Computed values

* cubic Ba<sub>2</sub>ZrSnO<sub>6</sub> (Fm-3m, cubic), +3.6% shear, axes [001] and [110]: r²SCAN (remark: without LO-TO splitting) top zone-centre optical mode 776 1/cm
* tetragonal Ba<sub>3</sub>Sc<sub>2</sub>O<sub>6</sub> (I4/mmm, tetragonal): PBEsol C13 63.15 GPa, C33 164.9 GPa, C44 42.68 GPa, isotropic Poisson ratio (VRH) 0.299, speed of sound (longitudinal, polycrystalline) 5.499 km s⁻¹, transverse acoustic velocity v<sub>T</sub> in polycrystalline form 2.946 km s⁻¹
* rhombohedral In<sub>6</sub>CrO<sub>12</sub> (R-3, rhombohedral): PET-OMAD-S (machine-learned potential) (remark: without LO-TO splitting) top zone-centre optical mode 677 1/cm
* hexagonal LaNi<sub>4</sub>Cu (P-6m2, hexagonal): MACE-MPA-0 (machine-learned potential) formation energy -0.27 eV per atom; vs measured: LaNi4Cu (P6/mmm): formation enthalpy = -143.1 kJ/mol, or -0.2472 eV/atom (298 K)
* monoclinic Si<sub>2</sub>GeO<sub>6</sub> (C2, monoclinic), (001)-plane biaxial strain: +2.4%: r²SCAN maximum distance from Ge to its first-shell neighbors 1.738 angstrom, (001) out-of-plane strain -0.867 %
* PbSi3C3Sn (R3m): r²SCAN density of electronic states g(E) within roughly 0.2 eV on either side of the Fermi level 0.188 states/eV per atom
* RuCo2PdSi8 (P4/mmm): PBE density 5.366 g/cm³, average nearest-neighbor distance 2.344 angstrom, a 3.801 angstrom, unit cell dimension c 11.78 angstrom, mean bond length between the Pd site and its 8 nearest neighbours 2.529 angstrom
* tetragonal WIrO<sub>6</sub> (P4/mmm, tetragonal), uniaxial strain ∥ [001]: -1.2%: r²SCAN density of electronic states g(E) within roughly 0.2 eV on either side of the Fermi level 0.378 states/eV per atom, strain energy 3.837 meV per atom, applied uniaxial stress (σ > 0 for tension) -7.508 GPa
* rhombohedral Au<sub>5</sub>Sn (R32, rhombohedral), uniaxial strain ∥ [1-100]: -4.5%: PBE+D3(BJ) density of electronic states g(E) within roughly 0.2 eV on either side of the Fermi level 0.264 states/eV per atom
* tetragonal Pb<sub>3</sub>Hg<sub>3</sub>S<sub>2</sub>Se<sub>4</sub> (P4mm, tetragonal): PET-MAD-S 1.6 (machine-learned potential) lowest ω<sub>opt</sub>(Γ) (< 0 if imaginary) -44.71 1/cm
* trigonal ZrMoTeO<sub>8</sub> (P3m1, trigonal): PBE+D3(BJ) formation energy -1.92 eV per atom
* monoclinic GeSi<sub>2</sub> (C2/m, monoclinic), +3% biaxial strain in (001), no Poisson relaxation: Tersoff (force field) strain energy 23.64 meV per atom, mean in-plane stress (negative in compression) 5.676 GPa
* SSeTeZn3 (P3m1, No. 156): Stillinger-Weber (force field) (remark: without LO-TO splitting) top zone-centre optical mode 422 1/cm
* Co3Cu (P-3m1), -0.75% biaxial strain in the (11-20) plane: PBEsol (11-20) out-of-plane strain 0.603 %
* HfW (R-3m): PBE (remark: doubtful: it includes the strain energy of another functional's geometry) energy relative to the P4/mmm phase 84.17 meV per atom
* Y2V2O7 (Fd-3m): PBE+U formation energy -3.25 eV per atom
* orthorhombic MoMn (Cmmm, orthorhombic), uniaxial strain ∥ [100]: -1%: LDA magnetization M 0.62 μB per atom
* trigonal InGaSSe (P3m1, trigonal): MACE-MPA-0+D3(BJ) (machine-learned potential) (remark: without LO-TO splitting) top zone-centre optical mode 301 1/cm
* trigonal Pb<sub>6</sub>C<sub>5</sub>Ge (P3m1, trigonal): WC density of electronic states g(E) within roughly 0.4 eV on either side of the Fermi level 0.223 states/eV per atom
* tetragonal ordered W<sub>0.5</sub>Mo<sub>0.5</sub>O<sub>3</sub> (P4/mmm, tetragonal): PBE formation energy -2.01 eV per atom
* GeSiO4 (C2): LDA average electron effective mass 0.58 m₀
* monoclinic Se<sub>3</sub>Cl<sub>2</sub> (P2<sub>1</sub>/c, monoclinic), uniaxial strain ∥ [100]: -1.2%: SCAN (remark: doubtful) hole effective mass (harmonic mean over directions) 2.413 m₀
* willemite-II Si<sub>3</sub>N<sub>4</sub>, (111)-plane biaxial strain: -2.4%: PBEsol mean in-plane stress (negative in compression) -15.46 GPa
* tetragonal ordered Sc<sub>0.5</sub>In<sub>0.5</sub>N (P4/mmm, tetragonal): PBE volume 12.3 Å3/atom